Calculated properties

According to rev-vdW-DF2, CH$_3$CH(ads) → CH$_3$(ads) + CH(ads) on η2-phase CuAl(001), Al/Cu-terminated, Miller indices referred to axes b < c < a has a C-C distance in the transition state (breaking bond) of 2.12 Å, a magnitude of the transition state's imaginary frequency (rigid slab) of 469 cm-1, a net Bader charge on the adsorbate in the transition state of -1.50 e and a zero-point correction to the forward barrier of -0.08 eV.
At the rev-vdW-DF2 level, the reaction acac* → CH3C(CH)O* + CH3CO* on Al/Ru-terminated RuAl(110) (acac: acetylacetonate) shows a C-C distance in the transition state (breaking bond) of 1.81 Å, a magnitude of the transition state's imaginary frequency (rigid slab) of 353 cm-1, a net Bader charge on the adsorbate in the transition state of -1.68 e and a zero-point correction to the forward barrier of -0.07 eV.
According to rev-vdW-DF2, CCHCHC* dissociation into CHCHC* and C* on Pt(111) has a C-C distance in the transition state (breaking bond) of 2.19 Å, a magnitude of the transition state's imaginary frequency (rigid slab) of 386 cm-1, a net Bader charge on the adsorbate in the transition state of -0.41 e and a zero-point correction to the forward barrier of -0.07 eV.
At the rev-vdW-DF2 level, the reaction cyclo[CCCCHCHCH]* → CCHCHCHCC* on Si/Ti-terminated C54-TiSi2(131) (axes a < b < c) shows a C-C distance in the transition state (breaking bond) of 1.99 Å, a magnitude of the transition state's imaginary frequency (rigid slab) of 318 cm-1, a net Bader charge on the adsorbate in the transition state of -3.22 e and a zero-point correction to the forward barrier of -0.10 eV.